First-principles data

Formula	Case	Theory	Remark	Free energy of adsorption with harmonic vibrational contributions at 200 °C and 10 Pa [eV]	Free energy of adsorption with harmonic vibrational contributions at 300 °C and 10 Pa [eV]	Free energy of adsorption with harmonic vibrational contributions at 400 °C and 10 Pa [eV]
Al/Rh-terminated RhAl(110) with adsorbed CH3F	-	optB88-vdW//rev-vdW-DF2	the same calculation in rev-vdW-DF2 missed its lab check on binding energies	0.72	0.92	1.11
CH2CCO/Rh(111) adsorption system	-	rev-vdW-DF2	this method missed its lab check on binding energies	-1.76	-1.48	-1.20
SiHF3/Ir(111) adsorption system	-	optB88-vdW//rev-vdW-DF2	the same calculation in rev-vdW-DF2 missed its lab check on binding energies	0.80	1.01	1.22
N/Ti-terminated TiN(100) with adsorbed CH3I	-	rev-vdW-DF2	this method missed its lab check on binding energies	0.58	0.80	1.01
Al(Me-amd)(C2H5)2 adsorbed on Al-terminated θ-CuAl2(001)	Me-amd: N,N'-dimethylacetamidinate	rev-vdW-DF2	this method missed its lab check on binding energies	-0.04	0.32	0.68
CH2CO/Mo(110) adsorption system	-	rev-vdW-DF2	this method missed its lab check on binding energies	-1.47	-1.19	-0.92
CH3CHCH2 surface species on a CoSi2(111) slab with silicon termination	-	rev-vdW-DF2	this method missed its lab check on binding energies	0.68	0.95	1.22
Co/Si-terminated CoSi(100) with adsorbed SiH3I	-	optB88-vdW//rev-vdW-DF2	the same calculation in rev-vdW-DF2 missed its lab check on binding energies; some starts fell apart, so it may be short-lived	-0.69	-0.43	-0.18
AlH(CH3)F adsorbed on Al-terminated γ-TiAl(110)	-	r2SCAN+rVV10//rev-vdW-DF2	the same calculation in rev-vdW-DF2 missed its lab check on binding energies; the slab's lower magnetic state isn't used	-0.81	-0.55	-0.28
MoBr3 surface species on a Mo3Si(110) slab with silicon termination	-	RPBE//rev-vdW-DF2	the same calculation in rev-vdW-DF2 missed its lab check on binding energies	-1.31	-1.02	-0.73
CH2CCH2 adsorbed on Al-terminated RuAl(100)	-	optB88-vdW//rev-vdW-DF2	the same calculation in rev-vdW-DF2 missed its lab check on binding energies	-0.52	-0.25	0.02
BH2Br/W(110) adsorption system	-	optB88-vdW//rev-vdW-DF2	the same calculation in rev-vdW-DF2 missed its lab check on binding energies	-1.62	-1.35	-1.09
NH3 adsorbed on Al-terminated Al3Ti(110)	-	rev-vdW-DF2	this method missed its lab check on binding energies	0.25	0.46	0.66
CH3CCH* on the Mo/N-terminated β-Mo2N(001) surface	-	optB88-vdW//rev-vdW-DF2	the same calculation in rev-vdW-DF2 missed its lab check on binding energies	-1.38	-1.10	-0.82
tmeda adsorbed on Al/Co-terminated CoAl(110)	tmeda: tetramethylethylenediamine	optB88-vdW//rev-vdW-DF2	the same calculation in rev-vdW-DF2 missed its lab check on binding energies	-0.01	0.29	0.58
Ti(N(CH3)2)4 adsorbed on Si-terminated C54-TiSi2(111)	-	optB88-vdW//rev-vdW-DF2	the same calculation in rev-vdW-DF2 missed its lab check on binding energies	-0.08	0.29	0.66